Computed values

compound	method	remark	minimum energy thermochemically required for the reaction at 0 K [eV]
dissociation of an isolated ZrOCl$_{2}$ molecule into ZrCl$_{2}$ and O⁻ upon capture of a free electron	CCSD(T)//ωB97X-D3(BJ)	not checked against measurements	6.32
dissociative attachment of a free electron to ReO$_{3}$Br (gas phase, products ReO$_{3}$⁻ and Br)	ωB97M-V//ωB97X-D3(BJ)	not checked against measurements	-0.21
gas-phase dissociative ionization e⁻ + AsH2(OiPr) → AsH(OiPr) + H⁺ + 2 e⁻	B2GP-PLYP-D3(BJ)//ωB97X-D3(BJ)	not checked against measurements	16.42
the gas-phase ion-pair formation e⁻ + Ru(OAc)3 → Ru(OAc)2⁺ + OAc⁻ + e⁻	r2SCAN-D4//ωB97X-D3(BJ)	not checked against measurements	8.02